Calculated properties

Mg2SrS3 in P-3m1
functional: r2SCAN
mean electron effective mass: 0.48 m_e